Simulation summary

formula, symmetry, case, theory, remark, result
La₄H₃FCl₈, Imm2, -, PBEsol+D3(BJ), doubtful, hole conductivity effective mass (directional harmonic mean) 4.059 m₀
ordered Ba₀.₅Sr₁.₅SnO₄, Cm, -, DFT-LDA, -, hole conductivity effective mass (directional harmonic mean) 5.259 m₀
TiInAg₂CuSe₄, P4̄2m, -, WC, -, hole conductivity effective mass (directional harmonic mean) 1.280 m₀
ordered OsSi₀.₅Ge₀.₅, P2₁, -, HSE, doubtful, hole conductivity effective mass (directional harmonic mean) 0.732 m₀
BiIn₂Pd₄Zr₄Sb, I4̄, -, HSE, -, hole conductivity effective mass (directional harmonic mean) 0.530 m₀; ΔH_mix relative to Zr₂Pd₂InSb (I4̄2d) and Zr₂Pd₂InBi (I4̄2d) 0.558 meV/atom
BaN₃Br, P2₁/m, -, PBEsol+D3, doubtful, hole conductivity effective mass (directional harmonic mean) 1.256 m₀
SnKH, P2₁/m, -, GGA-PBEsol, doubtful, hole conductivity effective mass (directional harmonic mean) 0.393 m₀
BaAu2SnSe3S, P1, -, r²SCAN, -, hole conductivity effective mass (directional harmonic mean) 0.591 m₀; ΔH_mix relative to BaAu₂SnS₄ (I222) and BaAu₂SnSe₄ (I222) 3.281 meV/atom
SnCu₂Cl₆, R3̄, -, r²SCAN+rVV10, doubtful, hole conductivity effective mass (directional harmonic mean) 4.119 m₀
MgNaCsO₂, C2/c, -, r²SCAN, doubtful, hole conductivity effective mass (directional harmonic mean) 3.269 m₀
ordered MoSSe₀.₅Te₀.₅, C2/m, "freestanding sheet, 1 monolayer", r²SCAN+D3(BJ), doubtful, hole conductivity effective mass (directional harmonic mean) 0.643 m₀
In2AlNP2, Imm2, -, mTASK, -, hole conductivity effective mass (directional harmonic mean) 0.251 m₀